Calculated properties

[DFT-PBE] AsGe2P3Zn2 (space group C2): hole mass (harmonic mean over directions) = 0.146 m_e, shear modulus (Hill average) = 45.78 GPa, Young's modulus (Hill average) = 112.8 GPa, highest zone-centre vibration of the computed cell = 361.9 cm⁻¹, energy of mixing from ZnGeP2 and ZnGeAs2 in the I-42d structure = 4.090 meV/atom, Poisson's ratio (Hill average) = 0.233
[DFT-PBE] LiNbS3 (space group R3c), (11-20) surface plane, 6.3 Å thick layer: ionization potential = 6.11 eV
[HSE06@PBE] ordered Ba0.5Sr0.5O (space group R-3m), (11-20) surface plane, 3.8 Å thick layer: electron affinity = 1.12 eV
[DFT (LDA)] theta-CuGa2 (space group P4/mmm), neutral Ga interstitial, 24-atom cell, Ga-rich (remark: doubtful: it includes the strain energy of another functional's geometry): formation energy = 1.33 eV